Computed values

With r²SCAN, we obtain for Ni8Co4Mn (100) (space group C2/m, No. 12) (3.9 Å film) a surface energy of 2.67 J/m². Calculations on Al3NiCo2 (11-20) (space group P3m1, No. 156) (4.0 Å film) with PBEsol yield an average DOS within approximately ±0.2 eV of the Fermi level of 0.909 states/eV per atom, a spin polarisation in the vicinity of the Fermi level of -36.72 % and a maximum spin magnetic moment on a single atom of 1.699 Bohr magnetons. With r²SCAN, we obtain for a (11-20) thin film of LaSr2Te3 (about 9 Å thick ({110} on the underlying cubic axes), with Ca for the outermost Sr) a computed bandgap of 0.00 eV. Calculations on a (010) thin film of Al2Zn3Mg2 (about 10 Å thick (on the ordered crystal's own axes), with Ag for the outermost Mg) with HSE06 (remark: doubtful) yield an average DOS within approximately ±0.2 eV of the Fermi level of 0.356 states/eV per atom. With r²SCAN+rVV10, we obtain for In_Ga (site 2 of 2) in Al4Ga3BN8 (space group Cm, No. 8) (1 in 12) (remark: doubtful: it includes the strain energy of another functional's geometry) a substitution energy E_sub of 1.98 eV. With HSE06+D3(BJ), we obtain for Te_Sb⁰ (site 2 of 5) in ScSb5Se3Te6 (space group P1, No. 1) (30-atom cell) a computed highest occupied to lowest unoccupied eigenvalue gap of 0.000 eV. With optPBE-vdW, we obtain for the (100) surface of Pd5Cu2Sb (space group I4/mmm) (10.1 Å film) an average DOS within approximately ±0.2 eV of the Fermi level of 0.461 states/eV per atom. With mBEEF, we obtain for the (110) surface of Nb3Ru (space group Cmcm) (10.4 Å film) a work function φ of 3.59 eV. Calculations on Cu2UAs2 (11-20) (space group P-3m1, No. 164) (8.0 Å film) with PBEsol yield a work function φ of 3.91 eV. Calculations on YAgS2 (space group P212121) with r²SCAN yield a computed widest band gap in the vicinity of the Fermi level of 1.925 eV and a computed highest occupied to lowest unoccupied eigenvalue gap of 1.925 eV. With HISS, we obtain for a 2D sheet of PbGe2Br6 (space group C2/m, No. 12) (2 layers) an electron affinity (EA) of 4.03 eV. With HSE06, we obtain for a (10-10) film of Zr6CO2 (about 15 Å thick (on the ordered crystal's own axes), with Se for the outermost O) an average DOS within approximately ±0.2 eV of the Fermi level of 0.598 states/eV per atom. Calculations on PdPt2Ti2 (100) (space group P4/mbm, No. 127) (7.3 Å film) with LDA (remark: doubtful: it includes the strain energy of another functional's geometry) yield a surface energy of 2.65 J/m². With SevenNet-0 (machine-learned potential), we obtain for Al6Ir5 (space group Immm, No. 71) a Hill-averaged shear modulus GH of 32.04 GPa, an aggregate Young's modulus Y (VRH) of 90.30 GPa, a Voigt-Reuss-Hill Poisson ratio ν_VRH of 0.409, an isotropic aggregate VP of 4.251 km/s, a S-wave velocity of the polycrystalline material of 1.669 km/s and an elastic Debye temperature θD of 229.7 K. Calculations on AuPd2Fe (110) (space group P4/mmm, No. 123) (3.9 Å film) with HSE06 (remark: doubtful: the run may have ended in a false, metastable or unconverged electronic or spin state) yield a magnetic moment of 1.00 μB/atom. With PBEsol, we obtain for Pt3Cu2Al3 (space group P4mm) an average DOS within approximately ±0.4 eV of the Fermi level of 0.381 states/eV per atom. Calculations on HfTiV2Ge2 (space group Cmcm) with BEEF-vdW (remark: doubtful: it includes the strain energy of another functional's geometry) yield a formation energy of -0.54 eV/atom. With PBEsol, we obtain for WTa2Zr2C5 (space group C2/m, No. 12) an incompressibility of 306 GPa. Calculations on the (11-20) surface of Mg4Ir2GeSi (space group P-6m2) (6.3 Å film) with r²SCAN yield a work function φ of 4.12 eV. With PBEsol, we obtain for CuAuCo2N (space group P4/mmm, No. 123) a volume of 11.0 A^3/atom. Calculations on MgCa2S3 (space group P-3m1, No. 164) with LDA (VWN) yield a computed widest band gap in the vicinity of the Fermi level of 2.325 eV and a computed highest occupied to lowest unoccupied eigenvalue gap of 2.325 eV. Calculations on InAgSe2 (space group P3m1, No. 156) with PET-OMat-S (machine-learned potential) yield a formation energy of -0.36 eV/atom. In experiments on InAgSe2 (I-42d), the formation enthalpy is -241.8 kJ/mol. With PBEsol, we obtain for a neutral S vacancy (site 5 of 5) in Mg2Pb2SnS5 (space group R3m) (30-atom cell, from the pure elements) a defect formation enthalpy ΔHf of 2.61 eV. Calculations on RbO2 (010) (space group C2/c, No. 15) (9.0 Å film) with PBEsol yield a surface energy of 0.25 J/m². Calculations on Cd substituting for In (12-fold site) in DyCoIn5 (space group P4/mmm) (1 in 20) with PBEsol yield an average DOS within approximately ±0.4 eV of the Fermi level of 1.025 states/eV per atom, a spin polarisation in the vicinity of the Fermi level of -58.68 % and a maximum spin magnetic moment on a single atom of 4.667 Bohr magnetons. With r²SCAN, we obtain for V_Ir⁰ in Ga5IrZr (space group P4/mmm, No. 123) (28-atom cell) a mean outward displacement of first-shell atoms from the defect site of -0.152 Å and a maximum change in position of a host atom of 0.152 Å. Calculations on a neutral B interstitial in Zr4IrGa (space group I422) (24-atom cell, from the pure elements) with PET-OMAD-S (machine-learned potential) yield a defect formation enthalpy ΔHf of 0.13 eV. Calculations on Sn2Ir2Zn (space group P-3m1, No. 164) with r²SCAN yield a lattice constant a of 4.360 Å, a cell parameter along the c axis of 5.492 Å, a mass per unit volume of 12.62 g/cm³, an average nearest-neighbour interatomic distance of 2.682 Å and a shortest interatomic distance of 2.679 Å. With LDA, we obtain for a 2D sheet of ZrSe3 (space group P21/m, No. 11) (2 layers) a computed minimum direct band gap of 0.458 eV. With PBEsol, we obtain for TlYGeBr6 (11-20) (space group P312, No. 149) (3.6 Å film) (remark: doubtful: the cell's symmetry or starting geometry may have kept it from a lower structure) an electron affinity (EA) of 3.63 eV. With PBEsol, we obtain for Mn_Ti in D022 Al3Ti (space group I4/mmm, No. 139) (1 in 9) an average DOS within approximately ±0.4 eV of the Fermi level of 0.460 states/eV per atom, a spin polarisation in the vicinity of the Fermi level of 3.44 % and a maximum spin magnetic moment on a single atom of 1.942 Bohr magnetons. With BLYP, we obtain for Lu_Ag (site 2 of 2) in 4H-Ag (1 in 36) (remark: doubtful: it includes the strain energy of another functional's geometry) a substitution energy E_sub of -0.91 eV.